When cleavage along a (111) plane doped with In at Al sites in Al (Fm-3m, #225) (3.63 In per nm² or 1 per 4 primitive cells of the plane, neutral cell, cut between atomic planes 2.30 Å apart) is calculated with r²SCAN, the rigid separation energy (rigidly separated, far apart) is 1.521 J/m².
When the band of the umbrella of CH3 bonded to Si (2 modes per cell) at the reacting site after the step O-H* + SiMe3Cl → O-SiMe2Cl* + CH4 on amorphous SiO2 with 4.1 OH per nm² (1.5 nm² cell) is calculated with GGA-PBEsol (remark: not checked against measurements; one small patch, and a learned potential made the glass; the product may have lower forms), the infrared intensity (per cell, field normal to the surface) is 28 km/mol.
We ran r²SCAN with semicore states on an O atom (bonded to 2 In and 1 Ga at 1.80 to 2.31 Å) in amorphous indium gallium zinc oxide with an atomic ratio of In:Ga:Zn = 2:1:1 (defect-free, quenched sample 6) (remark: such values missed their lab check; a learned potential made the glass) and found that its quadrupole coupling C_Q of ¹⁷O is 4.87 MHz.
We ran a collision-limit estimate on PBE0-D3(BJ) with Lindemann falloff on the gas-phase reaction Al(MeCp)I2 → Al(MeCp)I + I (remark: not checked against measurements) and found that its log10 of an upper bound on the rate constant in s⁻¹ (300 °C, in 100 Pa of N2) is -11.3.